Calculated properties

Within r2SCAN, diffusion of the interstitial B along the Σ9 (221)[1-10] symmetric tilt grain boundary in CsCl-type RuAl (remark: not checked against measurements; some host atoms leave their sites in the lowest form) is found to have an E$_{segr}$ vs the same defect in bulk RuAl (<0 = bound) of -1.78 eV.